DFT results

BLYP gives Ti3PtCo2 in P4/mmm a density of states within about 0.2 eV of the Fermi energy of 1.112 states/eV per atom, a spin polarization near the Fermi level of 18.56 % and a largest local spin magnetic moment μ_spin of 0.442 Bohr magnetons.
LDA gives Ti4N (titanium nitride) in Pm-3m an atomic volume of 13.6 Å3/atom.
PET-OMAD-S (machine-learned potential) predicts that LaRhPb3 in I4mm has a heat of formation of -0.31 eV/atom.
WC predicts that Sc3Te in Cmcm has a density of states within about 0.2 eV of the Fermi energy of 1.228 states/eV per atom.